Computed values

Within r²SCAN+U, MgMnGe2O6 [C2/c] (at 600 K) is found to have a frequency at which the normalised accumulated lattice thermal conductivity reaches 50% of 71 cm-1 and a frequency at which the normalised accumulated lattice thermal conductivity reaches 90% of 220 cm-1.

AgCuPO4 [P21/c] (at 300 K) was studied in DFT (r2SCAN), where its frequency at which the normalised accumulated lattice thermal conductivity reaches 50% equals 41 cm-1 and its frequency at which the normalised accumulated lattice thermal conductivity reaches 90% equals 225 cm-1.

chromium sulfide bromide [Pmmn, No. 59] (evaluated at temperature T = 300 K) was studied in r²SCAN+rVV10, where its frequency at which the normalised accumulated lattice thermal conductivity reaches 50% equals 84 cm-1 and its frequency at which the normalised accumulated lattice thermal conductivity reaches 90% equals 201 cm-1.

Within DFT (r2SCAN), RuNa3O4 [C2/m, No. 12] (evaluated at temperature T = 300 K) is found to have a frequency at which the normalised accumulated lattice thermal conductivity reaches 50% of 63 cm-1 and a frequency at which the normalised accumulated lattice thermal conductivity reaches 90% of 224 cm-1.

Mn4ZnAgSe8 [F-43m, No. 216] (evaluated at temperature T = 300 K) was studied in DFT (r2SCAN), where its frequency at which the normalised accumulated lattice thermal conductivity reaches 50% equals 30 cm-1 and its frequency at which the normalised accumulated lattice thermal conductivity reaches 90% equals 93 cm-1.

Within r²SCAN+rVV10, chromium silicon telluride [R-3, No. 148] (evaluated at temperature T = 600 K) is found to have a frequency at which the normalised accumulated lattice thermal conductivity reaches 50% of 44 cm-1 and a frequency at which the normalised accumulated lattice thermal conductivity reaches 90% of 78 cm-1.

cobalt aluminate spinel (evaluated at temperature T = 300 K) was studied in r²SCAN+U, where its frequency at which the normalised accumulated lattice thermal conductivity reaches 50% equals 110 cm-1 and its frequency at which the normalised accumulated lattice thermal conductivity reaches 90% equals 310 cm-1.

Within DFT (r2SCAN), AlZn2AgSe4 [I-42m, No. 121] (evaluated at temperature T = 300 K) is found to have a frequency at which the normalised accumulated lattice thermal conductivity reaches 50% of 27 cm-1 and a frequency at which the normalised accumulated lattice thermal conductivity reaches 90% of 89 cm-1.

vacancy-ordered double perovskite rubidium hexachloropalladate [Fm-3m, No. 225] (evaluated at temperature T = 300 K) was studied in r²SCAN+rVV10, where its frequency at which the normalised accumulated lattice thermal conductivity reaches 50% equals 39 cm-1 and its frequency at which the normalised accumulated lattice thermal conductivity reaches 90% equals 66 cm-1.

Within DFT (r2SCAN), herbertsmithite (Cu3ZnO6H6Cl2) (evaluated at temperature T = 300 K) is found to have a frequency at which the normalised accumulated lattice thermal conductivity reaches 50% of 57 cm-1 and a frequency at which the normalised accumulated lattice thermal conductivity reaches 90% of 120 cm-1.

CoZnP2O7 [P2_1/c, No. 14] (evaluated at temperature T = 600 K) was studied in r²SCAN+U, where its frequency at which the normalised accumulated lattice thermal conductivity reaches 50% equals 60 cm-1 and its frequency at which the normalised accumulated lattice thermal conductivity reaches 90% equals 247 cm-1.

Within r²SCAN+rVV10, Ba2ZnS3 [Pnma] (at 300 K) is found to have a frequency at which the normalised accumulated lattice thermal conductivity reaches 50% of 37 cm-1 and a frequency at which the normalised accumulated lattice thermal conductivity reaches 90% of 87 cm-1.

Within r²SCAN+rVV10, NaSrAs [P-62m] (at 300 K) is found to have a frequency at which the normalised accumulated lattice thermal conductivity reaches 50% of 57 cm-1 and a frequency at which the normalised accumulated lattice thermal conductivity reaches 90% of 116 cm-1.

Within r²SCAN+U, CrWO3 [P21/c] (at 300 K) is found to have a frequency at which the normalised accumulated lattice thermal conductivity reaches 50% of 66 cm-1 and a frequency at which the normalised accumulated lattice thermal conductivity reaches 90% of 127 cm-1.

YScO2Se [P21/m] (at 300 K) was studied in DFT (r2SCAN), where its frequency at which the normalised accumulated lattice thermal conductivity reaches 50% equals 65 cm-1 and its frequency at which the normalised accumulated lattice thermal conductivity reaches 90% equals 229 cm-1.

Au2SrF8 [I422, No. 97] (evaluated at temperature T = 300 K) was studied in DFT (r2SCAN), where its frequency at which the normalised accumulated lattice thermal conductivity reaches 50% equals 28 cm-1 and its frequency at which the normalised accumulated lattice thermal conductivity reaches 90% equals 102 cm-1.

Within r²SCAN+rVV10, NdRbTe4 [P4/nbm, No. 125] (evaluated at temperature T = 300 K) is found to have a frequency at which the normalised accumulated lattice thermal conductivity reaches 50% of 33 cm-1 and a frequency at which the normalised accumulated lattice thermal conductivity reaches 90% of 72 cm-1.

Within DFT (r2SCAN), Sm4Si2O7S3 [I4_1/amd, No. 141] (evaluated at temperature T = 300 K) is found to have a frequency at which the normalised accumulated lattice thermal conductivity reaches 50% of 49 cm-1 and a frequency at which the normalised accumulated lattice thermal conductivity reaches 90% of 175 cm-1.

RuGdO4 [P-1, No. 2] (evaluated at temperature T = 300 K) was studied in DFT (r2SCAN), where its frequency at which the normalised accumulated lattice thermal conductivity reaches 50% equals 56 cm-1 and its frequency at which the normalised accumulated lattice thermal conductivity reaches 90% equals 195 cm-1.

ZrGeSe3S [Cmc2_1, No. 36] (evaluated at temperature T = 600 K) was studied in r²SCAN+rVV10, where its frequency at which the normalised accumulated lattice thermal conductivity reaches 50% equals 50 cm-1 and its frequency at which the normalised accumulated lattice thermal conductivity reaches 90% equals 107 cm-1.

SnMnTeO6 [P-31c, No. 163] (evaluated at temperature T = 300 K) was studied in r²SCAN+U, where its frequency at which the normalised accumulated lattice thermal conductivity reaches 50% equals 70 cm-1 and its frequency at which the normalised accumulated lattice thermal conductivity reaches 90% equals 194 cm-1.

Within DFT (r2SCAN), SrLiAs [Pnma, No. 62] (evaluated at temperature T = 300 K) is found to have a frequency at which the normalised accumulated lattice thermal conductivity reaches 50% of 60 cm-1 and a frequency at which the normalised accumulated lattice thermal conductivity reaches 90% of 119 cm-1.

RuFeP4 [P2/m, No. 10] (evaluated at temperature T = 600 K) was studied in DFT (r2SCAN), where its frequency at which the normalised accumulated lattice thermal conductivity reaches 50% equals 148 cm-1 and its frequency at which the normalised accumulated lattice thermal conductivity reaches 90% equals 300 cm-1.

Within r²SCAN+rVV10, ZnAl2Te2Se2 [C2] (at 300 K) is found to have a frequency at which the normalised accumulated lattice thermal conductivity reaches 50% of 39 cm-1 and a frequency at which the normalised accumulated lattice thermal conductivity reaches 90% of 78 cm-1.

Within DFT (r2SCAN), palladium pyrophosphate [C2/c, No. 15] (evaluated at temperature T = 300 K) is found to have a frequency at which the normalised accumulated lattice thermal conductivity reaches 50% of 49 cm-1 and a frequency at which the normalised accumulated lattice thermal conductivity reaches 90% of 138 cm-1.

zinc-blende ZnS [F-43m, No. 216] (evaluated at temperature T = 600 K) was studied in DFT (r2SCAN), where its frequency at which the normalised accumulated lattice thermal conductivity reaches 50% equals 56 cm-1 and its frequency at which the normalised accumulated lattice thermal conductivity reaches 90% equals 108 cm-1.

Within r²SCAN+U, infinite-layer FeSrO2 (evaluated at temperature T = 600 K) is found to have a frequency at which the normalised accumulated lattice thermal conductivity reaches 50% of 108 cm-1 and a frequency at which the normalised accumulated lattice thermal conductivity reaches 90% of 360 cm-1.

Within r²SCAN+rVV10, SnHfO3 [R-3, No. 148] (evaluated at temperature T = 600 K) is found to have a frequency at which the normalised accumulated lattice thermal conductivity reaches 50% of 35 cm-1 and a frequency at which the normalised accumulated lattice thermal conductivity reaches 90% of 97 cm-1.

HfIn3Y3Se8 [R-3m, No. 166] (evaluated at temperature T = 300 K) was studied in r²SCAN+rVV10, where its frequency at which the normalised accumulated lattice thermal conductivity reaches 50% equals 33 cm-1 and its frequency at which the normalised accumulated lattice thermal conductivity reaches 90% equals 165 cm-1.

Within DFT (r2SCAN), V2Cu2BaO8 [I-42d, No. 122] (evaluated at temperature T = 300 K) is found to have a frequency at which the normalised accumulated lattice thermal conductivity reaches 50% of 38 cm-1 and a frequency at which the normalised accumulated lattice thermal conductivity reaches 90% of 210 cm-1.

InSeO3F [P-1, No. 2] (evaluated at temperature T = 300 K) was studied in DFT (r2SCAN), where its frequency at which the normalised accumulated lattice thermal conductivity reaches 50% equals 48 cm-1 and its frequency at which the normalised accumulated lattice thermal conductivity reaches 90% equals 177 cm-1.

zircon-type thulium vanadate (evaluated at temperature T = 600 K) was studied in DFT (r2SCAN), where its frequency at which the normalised accumulated lattice thermal conductivity reaches 50% equals 67 cm-1 and its frequency at which the normalised accumulated lattice thermal conductivity reaches 90% equals 312 cm-1.